Simulation summary

low-density a-InGaZnO4 (ρ = 5.24 g/cm³), In atom (neighbours O at 2.05, 2.08, 2.08 and 2.21 Å; nearest metal Ga at 3.08 Å; 2.44 Å from the defect) at an O vacancy (charge +1; the missing O was bonded to 2 In and 1 Ga; nearest metals Ga at 1.8 Å, In at 2.3 Å, In at 2.4 Å, Ga at 3.2 Å and In at 3.4 Å); LAK on r2SCAN geometries (remark: not checked against measurements; a learned potential made the glass; the isotropic part lacks core polarization; this form is never the stable one in HSE06); A_iso(¹¹⁵In): 96.0 MHz; weakest principal hyperfine coupling to the indium-115 nucleus: 90.0 MHz; middle eigenvalue of the In-115 hyperfine matrix (ordered by magnitude): 91.0 MHz; largest-magnitude principal value of the ¹¹⁵In hyperfine tensor: 108 MHz